CuGa₂AsS₂ (I4̄m2) by PBEsol (remark: without LO-TO splitting) → highest zone-center phonon frequency 344 cm-1